Calculated properties

hydroxylated α-Al2O3(1-102) (4.1 terminal OH/nm², 4.1 bridging OH/nm²), Cl atom (bonded to Al of the surface; accepting 2 H bonds from O) of reacted SiMe3Cl (split into C3H9Si (on O) and Cl (on Al)), θ = 0.82 nm⁻² / HSE06 ΔSCF on r2SCAN+rVV10 geometries (remark: its lab check passed, but had no case like this; other products may be lower) / EB(Cl 2p3/2) (adsorbate-free surface E_vac = 0, calibrated to one experimental line) 203.59 eV
(001)-oriented monoclinic HfO2 after surface hydroxylation (7.6 × 10¹⁴ OH/cm² in bridging sites), Cl atom (in Cl2HHfO; bonded to Hf; one of 2 alike) of the adsorbed product of the step O-HfCl3* + H2O → O-HfCl2(OH)* + HCl (earlier: HfCl4 binds at O-H and loses Cl as HCl), θ = 0.95 nm⁻² / r2SCAN ΔSCF on r2SCAN+rVV10 geometries (remark: its lab check passed, but had no case like this; the product may have lower forms) / EB(Cl 2p3/2) (adsorbate-free surface E_vac = 0, calibrated to one experimental line) 203.40 eV